Simulation summary

When indium replacing iridium (In_{Ir}) in pyrochlore iridate Ir₂Y₂O₇ (1 in every 8 substituted) is calculated with r2SCAN+SOC, the electronic density of states near the Fermi level (within about 0.4 eV) is 0.376 states/eV per atom.
When a neutral La vacancy (site 1 of 2) in La8Ge5As (space group I-4) (28-atom cell) is calculated with r²SCAN, the electronic density of states near the Fermi level (within about 0.4 eV) is 0.508 states/eV per atom.
We ran r²SCAN on a neutral magnesium-on-barium antisite defect (Mg_{Ba}) in ZnAg₄Mg₂Ba (space group R3̄m) (32-site supercell) and found that its electronic density of states near the Fermi level (within about 0.4 eV) is 0.379 states/eV per atom.
When a neutral gallium-on-aluminum antisite defect (Ga_{Al}) (10-fold site) in Al₅Ga₂Ca₂ (space group P4/mmm) (36-site supercell) is calculated with HSE12s, the electronic density of states near the Fermi level (within about 0.4 eV) is 0.278 states/eV per atom.
When a neutral Ag vacancy (next to 6 Ag and 6 Cu) in Ag2Cu2Al (space group P3m1) (40-atom cell) is calculated with PBEsol, the electronic density of states near the Fermi level (within about 0.4 eV) is 0.285 states/eV per atom.
We ran PBEsol on a neutral gold-site vacancy (V_{Au}) (site 4 of 5) in In₆Ag₂Au₅Sb₂ (space group P1) (30-site supercell) and found that its electronic density of states near the Fermi level (within about 0.4 eV) is 0.335 states/eV per atom.
We ran vdW-DF3-opt2 on Ti4CoPt3Si4 (space group Pm) and found that its electronic density of states near the Fermi level (within about 0.4 eV) is 0.589 states/eV per atom.
When platinum replacing titanium (Pt_{Ti}) in L12 Al₃Ti (1 in every 8 substituted) is calculated with HISS, the electronic density of states near the Fermi level (within about 0.4 eV) is 0.343 states/eV per atom.
When a neutral Te vacancy (site 2 of 2) in Pt3S2Se2Te2 (space group Cm) (36-atom cell) is calculated with rVV10 (remark: doubtful: it relaxed to a cell whose proportions differ from the given one's by over 8%), the electronic density of states near the Fermi level (within about 0.4 eV) is 0.353 states/eV per atom.
When V3Te2Se4 (space group Cm) is calculated with rMS-RPBEl, the electronic density of states near the Fermi level (within about 0.4 eV) is 0.551 states/eV per atom.
We ran LDA on Ge₃Te₄ (space group R3̄m) and found that its electronic density of states near the Fermi level (within about 0.4 eV) is 0.531 states/eV per atom.
When a neutral Nb vacancy in TaNb2WS8 (space group Imm2) (24-atom cell) is calculated with HSE06+D3(BJ), the electronic density of states near the Fermi level (within about 0.4 eV) is 0.335 states/eV per atom.
We ran r²SCAN on a neutral Pt-on-Al antisite (next to 1 Cu and 3 Pt) in PtCuAl4 (space group C2/m) (36-atom cell) and found that its electronic density of states near the Fermi level (within about 0.4 eV) is 0.339 states/eV per atom.
When Co₃MnLa₂As₄ (space group P4̄m2) is calculated with r²SCAN (remark: not the ground state), the electronic density of states near the Fermi level (within about 0.4 eV) is 0.487 states/eV per atom, the near-EF spin polarization is -25.76 % and the maximum spin magnetic moment on a single atom is 3.920 Bohr magnetons.
We ran HISS on MoPt2Si3 (space group Pmc21) and found that its electronic density of states near the Fermi level (within about 0.4 eV) is 0.139 states/eV per atom.
When ruthenium replacing niobium (Ru_{Nb}) (site 2 of 2) in NbSe₂ (space group P6₃/mmc) (1 in every 16 substituted) is calculated with rev-vdW-DF2, the electronic density of states near the Fermi level (within about 0.4 eV) is 0.513 states/eV per atom.
When tin replacing arsenic (Sn_{As}) in La₆As₂P₃Se (space group P1̄) (1 in every 6 substituted) is calculated with HISS, the electronic density of states near the Fermi level (within about 0.4 eV) is 0.152 states/eV per atom.
We ran rev-vdW-DF2 on a neutral Si vacancy (site 1 of 7) in Sn3Si7 (space group Imm2) (30-atom cell) and found that its electronic density of states near the Fermi level (within about 0.4 eV) is 0.205 states/eV per atom.
We ran PBEsol on a neutral vanadium-on-gallium antisite defect in GaRh₂V (space group P4/mmm) (32-site supercell) and found that its electronic density of states near the Fermi level (within about 0.4 eV) is 0.732 states/eV per atom.
When a neutral vanadium-site vacancy (v_{V}) in W₂VSi₆ (space group C222) (36-site supercell) is calculated with PBEsol, the electronic density of states near the Fermi level (within about 0.4 eV) is 0.301 states/eV per atom.
When tin replacing aluminum (Sn_{Al}) in AlMgB₄ (space group P6/mmm) (1 in every 4 substituted) is calculated with HSE06, the electronic density of states near the Fermi level (within about 0.4 eV) is 0.076 states/eV per atom.
We ran r2SCAN+rVV10 on nickel replacing cobalt (Ni_{Co}) in CoIrMo₂ (space group P4/mmm) (1 in every 8 substituted) and found that its electronic density of states near the Fermi level (within about 0.4 eV) is 0.711 states/eV per atom.
When nickel replacing aluminum (Ni_{Al}) in AlAg₇ (space group P4/mmm) (1 in every 4 substituted) is calculated with r2SCAN+rVV10, the electronic density of states near the Fermi level (within about 0.4 eV) is 0.330 states/eV per atom.
When Cu substituting for Ir in BaIr2 (space group P4332) (1 in 16) is calculated with r²SCAN, the electronic density of states near the Fermi level (within about 0.4 eV) is 0.590 states/eV per atom.